Calculations on Rb4AuI2Cl in P2/m, No. 10 (constrained to the Cs4AuI2Cl lattice) with DFT (r2SCAN) yield a lowest optical phonon at the zone centre (negative if imaginary) of 25.91 cm⁻¹, a mean electronic relative permittivity of 2.554 and a long-wavelength refractive index (mean over directions) of 1.598.